Calculated properties

Crystal & System & Functional & Remark & Reaction enthalpy at 298 K [eV] \\
\hline
reaction Ni(Me-amd)2(g) + 3/5 Si2H6(g) → Ni(s) + 6/5 [CH3][N]1[SiH]2[N]([CH3])[C]12[CH3](g) + 4/5 C2H6(g) + 8/5 CH2NH(g) & Me-amd: N,N'-dimethylacetamidinate & ωB97M-V with measured sublimation enthalpies & this method missed its lab check & 0.01 \\
the reaction 1/4 [CuCl]4(g) + 1/4 B2H6(g) → Cu(s) + 1/2 BHCl2(g) + 1/2 H2(g) & - & ωB97M(2) with measured sublimation enthalpies & the same calculation in ωB97M-V missed its lab check & -0.18 \\
reaction Ti(CH3)Cl3(g) + 7/2 SiH3CH3(g) → TiSi2(s) + 3/2 SiCl2(g) + 3 H2(g) + 9/2 CH4(g) & - & ωB97M-V with measured sublimation enthalpies and rev-vdW-DF2's formation energy of the solid & this method missed its lab check & -0.74 \\
the reaction 2 MoOCl4(g) + 2 SiH3CH3(g) → MoSi2(s) + MoO2Cl2(g) + 3 Cl2(g) + 3 H2(g) + 2 CH3(g) & - & CCSD(T) with measured sublimation enthalpies and rev-vdW-DF2's formation energy of the solid & - & 6.98 \\
reaction WH2Cp2(g) + 1/4 CH3CH(CH3)OH(g) → W(s) + 7/2 CH3CCH(g) + 1/4 CO(g) & - & CCSD(T) with measured sublimation enthalpies & - & 4.38 \\
reaction Rh(CH2CHCH2)(CO)2(g) + 17/6 O3(g) → Rh(s) + 3 CO2(g) + 2 CO(g) + 5/2 H2O(g) & - & ωB97M-V with measured sublimation enthalpies & this method missed its lab check & -24.09 \\
reaction 5 MoO2Cl2(g) + 31/2 SiH3N(CH3)2(g) → Mo5Si3(s) + 5/2 SiCl4(g) + 31/2 CH3NCH2(g) + 10 SiO(g) + 31 H2(g) & - & ωB97M-V with measured sublimation enthalpies and rev-vdW-DF2's formation energy of the solid & this method missed its lab check & 17.25 \\
the reaction Sc(acac)3(g) + SiH3Cl(g) → ScSi(s) + 9/4 CH3C(O)CHCCH2(g) + 15/4 CO(g) + 19/4 H2(g) + HCl(g) & acac: acetylacetonate & ωB97M-V with measured sublimation enthalpies and rev-vdW-DF2's formation energy of the solid & this method missed its lab check & 13.57 \\